Simulation summary

[r2SCAN] RuAl (Pm-3m), under a constant hydrostatic pressure of 4 GPa, in tension along [111], other stresses relaxed, stress and strain counted from the hydrostatic state (remark: run without spin, though a magnetic state lies lower at the highest stress): bond distance r_Ru–Al (bond with the largest elongation, ε_tensile = 0%) = 2.567 angstrom, bond distance r_Ru–Al (bond with the largest elongation, ε_tensile = 1%) = 2.592 angstrom, bond distance r_Ru–Al (bond with the largest elongation, ε_tensile = 2.5%) = 2.631 angstrom, bond distance r_Ru–Al (bond with the largest elongation, ε_tensile = 5%) = 2.695 angstrom, bond distance r_Ru–Al (bond with the largest elongation, ε_tensile = 7.5%) = 2.759 angstrom, bond distance r_Ru–Al (bond with the largest elongation, ε_tensile = 10%) = 2.823 angstrom